SnSi7 (Cmm2) | r²SCAN | volume per atom: 23 Å3/atom